DFT results

| Crystal | Space group | System | Functional | Volume [Å³ per atom] |
|---|---|---|---|---|
| monoclinic Au2 O8 Pd5 | Cc | spin-restricted | DFT-r2SCAN | 13.2 |
| trigonal Bi4 Te1 | P3̄m1 | - | DFT-PBEsol | 34.1 |
| LiCaZn3Al4 | P4/mmm | - | DFT-PBEsol | 17.0 |
| monoclinic Hf1 O8 Te2 | P2₁ | - | r2SCAN+rVV10 | 11.7 |
| tetragonal Ag1 Ir1 Pd2 | P4/mmm | - | DFT-r2SCAN | 15.3 |
| monoclinic Mg1 Ni2 O4 | P2/m | - | r2SCAN+U | 10.0 |
| Li3Be3As2P | P4/nmm | - | DFT-r2SCAN | 14.0 |
| tetragonal Ba1 N2 Zr1 | P4/nmm | - | DFT-HSE06 | 18.1 |
| trigonal Al2 Ge2 Mg1 Zn2 | P3̄m1 | - | DFT-PBEsol | 18.8 |
| GdSbSiO6 | P312 | - | DFT-r2SCAN | 11.8 |
| cubic Ni2 O4 Ti1 | Fd3̄m | - | r2SCAN+U | 10.4 |
| triclinic Ge2 N10 Sc3 Ti4 | P1̄ | - | DFT-r2SCAN | 10.8 |
| monoclinic In5 Li5 Ni3 O15 Zn2 | Cm | - | DFT-r2SCAN | 10.7 |
| monoclinic F1 O4 Tm3 | C2/m | - | DFT-r2SCAN | 12.7 |
| rhombohedral C2 N1 O1 Ti4 | R3̄m | - | DFT-r2SCAN | 9.9 |
| monoclinic Ag2 Ni1 O3 | C2/m | - | r2SCAN+U | 12.4 |